SevenNet-0 (machine-learned potential) run on Sr2AlO3H (I4mm), -1.5% biaxial strain in the (110) plane finished: cell volume per atom = 13.1 Å^3/atom